Simulation summary

compound	system	method	remark	thermochemical threshold energy at 0 K [eV]
the gas-phase dissociative ionization e⁻ + TeMe(OtBu) → Te(OtBu) + CH3⁺ + 2 e⁻	-	B2GP-PLYP-D3(BJ)//ωB97X-D3(BJ)	not checked against measurements	11.94
the gas-phase ion-pair formation e⁻ + CoCp(CO)(thf) → Co(CO)(thf)⁺ + Cp⁻ + e⁻	thf: tetrahydrofuran	B2GP-PLYP-D3(BJ)//ωB97X-D3(BJ)	not checked against measurements; the double hybrid and the other functionals disagree; a ground state's spin is unsure; spin-contaminated	6.10